{"formula": "V2O5", "sg": "P41", "xc": "r2SCAN+U", "ΔEf [eV/atom]": -2.27, "lab value": "V2O5 (Pmmn): formation enthalpy = -373 kcal/mol, or -2.31 eV/atom (298 K)"}
{"formula": "AgGe2Li3O8Zn2", "sg": "P-4, #81", "xc": "HSE06 hybrid DFT", "computed VBM–CBM gap [eV]": 2.89}